DFT results

| formula | case | functional | CBM effective mass [m₀] |
|---|---|---|---|
| GeBi$_{2}$Te$_{4}$ | atomically thin sheet, uniaxial Δa/a$_{0}$ = +1%, with a the shortest lattice vector | SCAN | 0.09 |